formula  space group  system  theory  remark  result
Si6C5Ge  Pm, no. 6  nitrogen at the carbon position (N_C) (site 3 of 5), 1 in 10  PET-MAD-S 1.6 (machine-learned potential)  -  substitution energy -0.05 eV
NbTa2Ge2(100) surface  P4/mbm, no. 127  10.2 Å film  DFT-PBEsol  -  surface energy 2.32 J/m²
PdPtSi  Pnma, no. 62  gold at the palladium position (Au_Pd), 1 in 8  DFT-HSE06  -  density of states within about 0.4 eV of the Fermi level 0.109 states/eV per atom
TlK2Br3(001) surface  Immm, no. 71  20.9 Å film  DFT-HSE06  -  surface energy 0.22 J/m²
chalcopyrite AgInS2  I-42d  Sc substituting for In, 1 in 8  DFT-HSE06  -  substitution energy -2.90 eV
Cd4BeSe5  I-4, no. 82  phosphorus at the selenium position (P_Se) (next to 4 Cd), 1 in 15  AM05  doubtful  net spin moment of the cell 0.005 μB; largest spin moment on one atom 0.001 μB
Sn2HfS2Se4  P3m1, no. 156  -  r2SCAN+rVV10  -  calculated widest gap near the Fermi level 0.920 eV; calculated gap between filled and empty levels 0.920 eV
Al4InSb5(100) surface  I-4m2, no. 119  4.4 Å film  WC  -  electron affinity 3.55 eV